HSE06 on r2SCAN geometries predicts that a Zn atom (bonded to 5 O; 3.00 Å from the defect) at an O vacancy with one H 2.7 Å away (charge -1; as H on metal; the missing O was bonded to 1 In and 3 Zn; the metals nearest to the vacant site are In at 1.4 Å, Zn at 2.2 Å, Zn at 2.4 Å, Zn at 3.0 Å and In at 3.2 Å) in amorphous InGaZnO4 (remark: such values missed their lab check; a learned potential made the glass; metals trap two of the electrons, and in HSE06 such forms are almost never as stable as charge +1; includes a lasting rearrangement of the glass) has a ⁶⁷Zn C_Q of 35.9 MHz.
r2SCAN+rVV10//rev-vdW-DF2 predicts that iodine transfer from cyclo[C(CH3)CH(SiI2)CHCHCH]* to the Sc/Si-terminated ScSi(010) surface (forming cyclo[C(CH3)CH(SiI)CHCHCH]* + I*, axes c < a < b) (remark: the same calculation in rev-vdW-DF2 missed its lab check) has a forward barrier Ea,fwd, referenced to the adsorbed reactant of 0.11 eV.
DFT-LDA predicts that anatase TiO2:In,Sb (1 In and 1 Sb at Ti sites, 16-formula-unit cell) (most favorable arrangement found, cell and ions relaxed, space group Pm, axes referred to ideal anatase, a ≤ b) (remark: not checked against measurements) has an a-axis lattice constant of 3.758 Å, a lattice parameter b of 3.772 Å, a lattice parameter c of 9.633 Å and a V/f.u. of 34.13 Å3.
vdW-DF2 predicts that adsorbed NH2 on bare Au(111) (molecular adsorption, coverage 0.86 nm⁻²) (remark: the same calculation in r2SCAN+rVV10 missed its lab check; may include a relaxation of the slab itself; the real surface's reconstruction is left out) has an E_ads (negative for stable adsorption) of -1.71 eV.
PBEsol ΔSCF on r2SCAN+rVV10 geometries gives a Si atom (in C4H11NSi; bonded to 2 H and N, and to 3 Mo of the surface) of reacted SiH3(NEt2) (split into C4H11NSi (on Mo) and 2 × H (on Mo)) on bare Mo(110) (coverage 0.89 per nm²) (remark: its lab check passed, but had no case like this; other products may be lower) a binding energy of the Si 2p3/2 photoemission line (zero at the Fermi level, calibrated using one measured line) of 100.14 eV.
PBE0-D3(BJ)//ωB97X-D3(BJ) gives the precursor complex for gas-phase protolysis, VOCl3 + HN(CH3)2 → VO(N(CH3)2)Cl2 + HCl (spin-zero state) (remark: not checked against measurements) a H_rel (298 K, separated reactants as zero) of -78.1 kJ mol⁻¹.
transition-state theory on r2SCAN+rVV10 gives the reaction Ti-O + NH3 → Ti-NH2 + H-O of one molecule with one Ti-O bond in TiSi2O6 in the amorphous state (at a representative 1.79 Å Ti–O bond, with the attacked Ti coordinated by 4 O, and the leaving O by 1 Si and 1 Ti at 129° to that bond) (remark: not checked against measurements; a learned potential made the glass; other bonds change too; includes the molecule's move from another atom, where it may react more easily; the attacked bond doesn't fully break; no tunnelling or back reaction) a log₁₀ A (pre-exponential factor A in s⁻¹, with zero-point correction, 25 °C) of 14.8, a log₁₀ A (pre-exponential factor A in s⁻¹, with zero-point correction, 400 °C) of 13.5 and a log₁₀ A (pre-exponential factor A in s⁻¹, with zero-point correction, 900 °C) of 13.2.
r2SCAN meta-GGA predicts that a free-standing 1.87 nm thick (01-11) film of Ta2N in P-3m1 (24 atomic layers, both faces Ta-terminated and cut 0.18 Å above the next N layer, 300 K, current along [2-1-10], by projection on atomic spheres) has a G_layer/G_total (ballistic, layer 1 from the top, Ta) of 6.7 %, a G_layer/G_total (ballistic, layer 2 from the top, N) of 0.7 %, a G_layer/G_total (ballistic, layer 3 from the top, Ta) of 4.5 %, a G_layer/G_total (ballistic, layer 4 from the top, Ta) of 7.3 %, a G_layer/G_total (ballistic, layer 5 from the top, N) of 0.8 % and a G_layer/G_total (ballistic, layer 6 from the top, Ta) of 5.5 %.
r2SCAN meta-GGA predicts that the Nb_Zr–Ga_Zr pair in m-zirconium(IV) oxide (most stable geometry for each charge state) (remark: the pair may not be bound; the supercell may bias an open shell's anisotropy; not checked against measurements) has a P_min (q = -2, EF at VBM), lowest principal value of the elastic dipole tensor Pij (P > 0 for expansion) of -10.0 eV, a middle of the three eigenvalues of the elastic dipole P, charge state q = -2, Fermi level pinned at the VBM, P > 0 for expansion of -0.6 eV and an elastic dipole tensor, max. principal value (q = -2, EF at VBM, > 0 for expansion) of 3.8 eV.
DD-r2SCAN predicts that the Sc_Hf–C_O pair in o-hafnium(IV) oxide in Pca21 (most stable geometry for each charge state) (remark: not checked against measurements) has a relaxation volume ΔV_rel of the -1 charge state, Fermi energy at the valence band edge of 6.9 Å3, a relaxation volume in charge state -1 with the Fermi level at the conduction band minimum of 5.1 Å3, a slope of defect formation energy vs. (001) biaxial tensile strain, charge state -1, Fermi level at VBM of -70 meV/% and a ∂E_form/∂ε for [100] uniaxial loading with free lateral relaxation, tensile strain positive, charge -1, Fermi energy at the VBM of 86 meV/%.
harmonic transition-state theory on optB88-vdW//rev-vdW-DF2 predicts that the CHC(O)CCHO* + O* → CC(O)CCHO* + OH* step on the (100) surface of Ir (remark: the same calculation in rev-vdW-DF2 missed its lab check on barriers) has a log10 of the reverse reaction rate per site in s⁻¹ at unit coverages and 300 °C of 9.8.
r2SCAN meta-GGA gives an In atom (bonded to 6 O; 3.94 Å from the defect) at two interstitial H from a split H2 (charge 0; as one H on metal and a hydroxyl; the metals nearest to either H are In at 1.8 Å, Ga at 2.6 Å, In at 2.7 Å, In at 2.7 Å and In at 2.8 Å) in non-crystalline In-Ga oxide of metal composition In:Ga = 2:1 (remark: such values missed their lab check, which had only other elements; a learned potential made the glass) a ¹¹⁵In NMR quadrupolar coupling parameter C_Q of 239 MHz and a η (EFG) of 0.85.
DD-r2SCAN gives the H_i–Sn_Si pair in α-quartz silicon(IV) oxide (M_tot = 0 μ_B at q = +1, M_tot = 1 μ_B at q = 0) (remark: one vibration describes it poorly; such values missed their lab check) a Huang–Rhys S of the final charge state +1 after a vertical transition at the geometry of charge state 0 of 94, a ħω_eff, charge state q = +1, along the +1/0 configuration coordinate of 22 meV, a Huang–Rhys S of the final charge state 0 after a vertical transition at the geometry of charge state +1 of 75, a ħω_eff, charge state q = 0, along the +1/0 configuration coordinate of 26 meV and a spectral width of the emission at T = 0 K (h⁺ capture, initial q = 0) of 0.60 eV.
r2SCAN meta-GGA gives an extra Cl atom in amorphous TiN (in one cell, at the highest saddle of the easiest endless path, with nearby atoms Ti 2.23, Ti 2.39, Ti 2.46, Ti 2.54, N 2.55, Ti 2.66, Ti 2.76 Å away, without zero-point energy) (remark: not checked against measurements; the glass itself settled at a site, which makes this unsure; a site's energy may be too low, if the glass itself settled; a most stable site has a host atom moved to another place, and a lower one may have been missed; one hop may have a higher saddle; the chain of hops may not join up in DFT; for H in metallic glasses such barriers are mostly above the measured ones; a learned potential made the glass) a diffusion barrier of 4.65 eV.
HSE06 hybrid DFT gives Rh_i in wurtzite gallium mononitride in P63mc (charge +1, spin 1, about C3v symmetry, nucleus: Ga with 4 N at 1.94 to 1.96 Å, 3.95 Å from the atom with the most spin, mean of 3 alike) (remark: the isotropic part lacks core polarization) a ⁶⁹Ga principal hyperfine coupling constant (smallest in magnitude) of 19.2 MHz, a gallium-69 hyperfine parameter along the principal axis of second-strongest coupling of 19.6 MHz and a largest-magnitude principal value of the ⁶⁹Ga hyperfine tensor of 26.2 MHz.
B3LYP-D4/C-PCM gives the first intermediate in the aqueous cleavage of the Si-N bond of Si(CH3)2(NH2)-NHSiH3 (a cluster model of SiCN) by H3PO4 with H3O⁺ (3 further explicit waters, etchant at 1 mol/L, its parts already together, associative path; at this point: adduct) a d(Si–N) for the bond to the leaving group of 1.760 Å, an internuclear separation R(Si–O) of the new bond of 1.931 Å and a ∠(new bond, bond to LG) of 85 °.
rev-vdW-DF2 on r2SCAN+rVV10 geometries predicts that the reaction Si-C + HCl → Si-Cl + H-C of one molecule with one Si-C bond in amorphous SiCN:H with a hydrogen content of 21 at.% (simulation cell Si46N32C26H28) (lowest of all such bonds tested) (remark: barely checked against measurements; the glass is a bond-switching model; this glass's gap and easiest reactions may be those of defects; probably about 0.2 eV too low, to judge by coupled cluster on molecules; the molecule may have easier ways to react) has a transition-state energy relative to the gas-phase molecule and pristine glass of 0.47 eV.
r2SCAN meta-GGA predicts that the N_i–Bi_Si pair in c-elemental silicon (M_tot = 1 μ_B at q = +1, M_tot = 0 μ_B at q = 0) (remark: such values missed their lab check) has a FWHM at 0 K of the luminescence from electron capture by a centre of charge +1 of 0.13 eV.
rev-vdW-DF2 predicts that gaseous Ca(C5Me5)2(thf)2 (from the crystal with space group C2/c, 4 formula units per primitive cell, hypothetical packing copied from the Sr analogue) has a net dipole moment of 7.25 D, an average Ca–O bond length of 2.494 Å and an average Ca–C bond length of 2.704 Å.
DFT (PBEsol) gives a single Ir adatom on monolayer MoS2 (remark: the same calculation in r2SCAN+rVV10 missed its lab check on barriers) a minimum activation energy for surface diffusion by hopping of 1.165 eV.
transition-state theory on HSE06-D3(BJ)//r2SCAN+rVV10 predicts that the etch step SF4(g) → F (on 1 Ge) + SF3 (on 1 Ge) (SF4 breaking its S-F bond) on bare Ge(111), with adatoms and rest atoms (2×2) (computational cell spanning 1.66 nm² in the surface plane) (remark: not checked against measurements) has a common logarithm of the rate in s⁻¹ per empty site for crossing the barrier from the gas at 1 Torr and 25 °C of 4.1, a common logarithm of the rate in s⁻¹ per empty site for crossing the barrier from the gas at 1 Torr and 250 °C of 2.9, a common logarithm of the rate in s⁻¹ per empty site for crossing the barrier from the gas at 1 Torr and 600 °C of 2.4, a log10 of the forward rate constant (s⁻¹) at 25 °C, starting from the adsorbed reactant of 9.9, a log10 of the forward rate constant (s⁻¹) at 250 °C, starting from the adsorbed reactant of 10.9 and a log10 of the forward rate constant (s⁻¹) at 600 °C, starting from the adsorbed reactant of 11.5.
r2SCAN+rVV10 gives the band of the O-H stretch of hydrogen-bonded OH bonded to two Al (2 modes per cell) at the reacting site before the step O-H* + RuCp2 → O-Ru(C5H5)* + CpH on hydroxylated α-Al2O3(0001) with a bridging OH density of 15.3 nm⁻² (cell covering 1.4 square nanometres) (remark: not checked against measurements) an integrated IR absorption intensity per cell, polarised along the surface normal of 0.5 km/mol.
HSE06 on r2SCAN geometries predicts that an O atom (bonded to 1 In and 2 Ga; 3.49 Å from the defect) at an O vacancy holding one H (charge +1; as H on metal; the missing O was bonded to 1 In and 2 Ga; nearest metals Ga at 1.8 Å, Ga at 1.9 Å, In at 2.4 Å, Ga at 3.2 Å and Ga at 3.5 Å) in In-Ga-Zn oxide (amorphous, 1:4:1 metal atomic ratio) (remark: such values missed their lab check; a learned potential made the glass; the sign means little, as η is near 1) has a ¹⁷O quadrupolar coupling constant C_Q of 4.26 MHz.
r2SCAN+rVV10 gives the reaction B(C2H5)3(g) → B(C2H5)2* + C2H5* (dissociative adsorption; B(C2H5)2 goes to the N atom and C2H5 to the Al atom) at two bonded surface atoms (bare Al and bare N) on clean (10-10) surface of AlN (calculated in a cell of 1.23 square nanometers) (remark: charges from the smooth valence density) a Bader charge on the reacting Al atom in the transition state of 2.40 e, a Bader charge on the reacting N atom in the transition state of -2.37 e, a Bader charge on the reacting B atom in the transition state of 1.94 e and a Bader charge on the reacting C atom in the transition state of -0.71 e.